Computed values

| Crystal | Symmetry | Case | Method | Remark | Result |
|---|---|---|---|---|---|
| O vacancy decorated with 2 H atoms near the amorphous Al₂O₃/amorphous InGaZnO₄ interface | - | within non-crystalline InGaZnO₄, 0.7 Å from interface no. 2 | DFT-HSE06 | one site in one model; a metastable level; this method missed its lab check | +1/0 trap level above the valence band edge of amorphous InGaZnO₄ 1.43 eV |
| the reaction RhCl2* → RhCl* + Cl* on Rh(111) precovered with 15.9 Si per nm² | - | 1.01 nm² cell | harmonic transition-state theory on RPBE//rev-vdW-DF2 | - | log10 k_b (s⁻¹ per site, unit coverages) at 300 °C 9.6 |
| 4H-SiC(0001) with an overlayer of Al₂O₃ | - | C atom (bonded to 4 Si at 1.89 to 1.91 Å; 5.9 Å into the 4H-SiC from the interface at the C face (000-1) of 4H-SiC) in a stack | PBEsol ΔSCF on HSE06 geometries | atoms' shifts narrowly missed their lab check; one small model of the interface | C 1s BE shift (reference: mean peak position inside the 4H-SiC) 0.03 eV; C 1s core-level shift in the initial-state approximation with respect to the average line inside the 4H-SiC 0.03 eV; final-state (relaxation) component of the C 1s chemical shift referenced to the mean peak position inside the 4H-SiC 0.00 eV |
| OH-terminated amorphous Al₂O₃ (7.2 OH nm⁻²) | - | reaction [C6H5O]* + MoCl5 → Cl* + [C6H5O]MoCl4 at a full inhibitor layer of phenol (bound by phenol + OH* → C6H5O* + H2O; 3.6 per nm²), 1.11 nm² periodic slab, gas held at 10 Pa | transition-state theory on rev-vdW-DF2//r²SCAN+rVV10 | not checked against measurements; from a constrained structure, not a true saddle; one patch of a glass that a learned potential made; the constraint may raise the top; the products lie above the transition state; the slab has a lower form; with estimated vibrations | Arrhenius E_a of the reaction from the adsorbed state at 400 °C 0.96 eV; base-10 logarithm of the unimolecular rate constant from the adsorbed state in s⁻¹ at 400 °C 3.2; lg of the reactive collision probability at the surface at 400 °C -9.8 |
| non-crystalline Ga-Zn oxide of metal composition Ga:Zn = 1:5 | - | O atom (bonded to 1 Ga and 3 Zn; 2.94 Å from the defect) at interstitial H (charge +1; as a hydroxyl; nearest metals Ga at 2.3 Å, Zn at 2.6 Å, Ga at 2.7 Å, Zn at 2.9 Å and Zn at 3.1 Å) | DFT-r2SCAN | not checked against measurements; a learned potential made the glass; without the cell's charged background, about 0.2 eV higher per unit of positive charge; with the core hole its sign may differ | O 1s XPS binding energy shift (initial-state approximation) referenced to the mean of all O sites in the defect-free film 0.39 eV; ΔE_B(O 1s, initial state) with respect to the same site in the defect-free cell 0.01 eV |
| 4H-carborundum | P6₃mc | oxygen-on-carbon substitution complexed with a sulfur-on-carbon substitution (O_{C}–S_{C}), 4H polytype, charge +2, C1 symmetry, local vibrational mode: the only one, in a phonon gap | RPBE at r²SCAN's lattice | its lab check passed, but had no case like this | mode frequency (harmonic) 656 cm⁻¹ |
| Si-Br bond scission by H₃PO₄ in the halogen-etched Si model cluster Si(SiH₃)₃-Br in water | - | associative attack at 1 molar etchant, with 3 more water molecules included explicitly | ωB97M-V/C-PCM//B3LYP-D4 | this method missed its lab check; the change with temperature is unreliable; rough, as its top isn't a saddle | base-10 logarithm of the per-bond Eyring rate in s⁻¹ at 80 °C and an etchant concentration of 1 mol L⁻¹ 6.5; base-10 logarithm of the per-bond Eyring rate in s⁻¹ at 160 °C and an etchant concentration of 1 mol L⁻¹ 5.9 |
| amorphous SiO2 with 4.1 OH per nm² | - | reaction [C6H4N3]* + Hf(NMe2)4 → NMe2* + [C6H4N3]Hf(NMe2)3 (Hf(NMe2)4 = tetrakis(dimethylamido)hafnium) at a full inhibitor layer of benzotriazole (bound by benzotriazole + OH* → C6H4N3* + H2O; 2.1 per nm²), less one molecule per cell,, 1.45 nm² cell | r²SCAN+rVV10 | an unconfirmed saddle; one patch of a glass that a learned potential made; the reference layer relaxed to a lower form; the slab has a lower form | transition-state Bader charge of the reacting Si atom 3.29 e; transition-state Bader charge of the reacting Hf atom 2.44 e |